First-principles data

orthorhombic Sc2SbS (Pnma, orthorhombic), (100)-oriented surface, 9.9 Å thick film | WC | electronic density of states near the Fermi level (within about 0.2 eV): 0.545 states/eV per atom
cubic CaAg5 (F-43m, cubic), neutral silver-site vacancy (V(Ag)) (16-fold site), Ca-rich environment, 24 atoms per supercell | MACE-MPA-0 (machine-learned potential) (remark: doubtful: a label or description may not fit the structure that was computed) | E_form: 0.57 eV
orthorhombic Cu3Ni3Sb2 (Fmmm, orthorhombic) | PBEsol (remark: doubtful: the cell and its end members may not have kept one structure) | excess enthalpy over a mechanical mixture of Pm-3m Ni3Sb and Pm-3m Cu3Sb: 10.97 meV/atom
tetragonal TiPtNiZn (I-4m2, tetragonal) | HSE06 | electronic density of states near the Fermi level (within about 0.4 eV): 0.220 states/eV per atom